Simulation summary

Q: What does PET-OMat-S (machine-learned potential) give for ordered Ba₀.₅Sr₀.₅Bi₅ (C2/m) (+2.25% [010]/[100] shear strain) (remark: doubtful: it relaxed to a cell whose proportions differ from the given one's by over 8%; without LO-TO splitting)?
A: The maximum zone-center phonon frequency (no LO-TO splitting) is 97 cm⁻¹.

Task: estimate the DFT-PBEsol result for Zr₂TiPt₃GeSi₂ (Imm2) (+0.75% [010]/[001] shear strain) (remark: without LO-TO splitting).
Answer: maximum zone-center phonon frequency (no LO-TO splitting) 336 cm⁻¹

Task: estimate the MACE-MPA-0 (machine-learned potential) result for LiCaZn₄Ga₂Al₂ (C222).
Answer: bulk modulus B0 54 GPa

Task: estimate the DFT-HSE06 result for Ta₃Pd₂Zn (P4mm) (remark: doubtful: it includes the strain energy of another functional's geometry).
Answer: formation energy per atom -0.3 eV per atom